Simulation summary

crystal & case & method & remark & result \\
\hline
model 2 of the SiO2/Si(001) interface & Si atom (bonded to 1 O at 1.61 Å, 1 H at 1.67 Å and 2 Si at 2.36 to 2.46 Å; bonded to the added H; 0.1 Å into the Si from the interface) at interstitial H (charge +1; 0.2 Å into the Si from the interface) in a stack & PBEsol ΔSCF on HSE06 geometries & atoms' shifts narrowly missed their lab check; one small model of the interface; includes a wider rearrangement of the stack; atoms move off their sites; the frozen core made Si's shifts 12% too large in test molecules & core-level Si 2p binding-energy shift (relative to the same atom without the defect) 0.95 eV; initial-state part of the Si 2p shift (relative to the same atom without the defect) 0.95 eV; final-state (screening) part of the Si 2p shift (relative to the same atom without the defect) 0.00 eV \\
diamond cubic Si & complex of a substitutional Ga impurity and interstitial F (Ga_Si–F_i), charge 0, atom: Si with 1 F at 1.66 Å and 3 Si at 2.33 Å, 1.7 Å from the defect & PBEsol ΔSCF on r2SCAN geometries & such values missed their lab check; one k-point can split like atoms by about 0.3 eV; the frozen core may make Si's shifts 10 to 20% too large & core-level Si 2p binding-energy shift (relative to the perfect crystal) 0.99 eV \\
4H-SiC(11-20) with an overlayer of SiO2 & mean line of the regular Si atoms inside the amorphous SiO2 in a stack & PBEsol ΔSCF on HSE06 geometries & one small model of the interface; the frozen core made Si's shifts 12% too large in test molecules; includes this model's interface dipole & core-level Si 2p binding-energy shift (relative to the mean line inside the 4H-SiC) 2.36 eV \\
SiO2 on Si0.75Ge0.25(110) strained to Si & Si atom (bonded to 2 Si at 2.33 to 2.34 Å and 1 Ge at 2.35 Å; 0.0 Å from the defect's centre; 0.6 Å into the Si0.75Ge0.25 from the interface) at a Si dangling bond (backed by two Si and one Ge) (charge -1; 0.6 Å into the Si0.75Ge0.25 from the interface) in a stack & PBEsol ΔSCF on HSE06 geometries & atoms' shifts narrowly missed their lab check; one small model of the interface; the frozen core made Si's shifts 12% too large in test molecules & core-level Si 2p binding-energy shift (relative to the same atom without the defect) -1.28 eV; initial-state part of the Si 2p shift (relative to the same atom without the defect) -0.98 eV; final-state (screening) part of the Si 2p shift (relative to the same atom without the defect) -0.30 eV \\
sinoite (Si2N2O) & complex of F on the O site and a Si-site vacancy (FO–VSi), charge -3, atom: Si with 1 F at 1.58 Å and 3 N at 1.72 to 1.73 Å, 1.6 Å from the defect & PBEsol ΔSCF on r2SCAN geometries & such values missed their lab check; the frozen core may make Si's shifts 10 to 20% too large & core-level Si 2p binding-energy shift (relative to the perfect crystal) -1.21 eV \\
monoclinic-phase (001) HfO2 on top of a-SiO2 & Si atom (bonded to 2 O at 1.62 to 1.76 Å with an angle of 102°; 3.4 Å from the defect's centre; 2.4 Å into the amorphous SiO2 from the interface) at interstitial Hf (charge 0; 1.1 Å into the amorphous SiO2 from the interface) in a stack & r2SCAN ΔSCF on HSE06 geometries & atoms' shifts narrowly missed their lab check; one small model of the interface; includes a wider rearrangement of the stack; atoms move off their sites; a final state kept from drawing electrons into an empty level; the frozen core made Si's shifts 12% too large in test molecules & core-level Si 2p binding-energy shift (relative to the mean line inside the amorphous SiO2 without the defect) -1.55 eV \\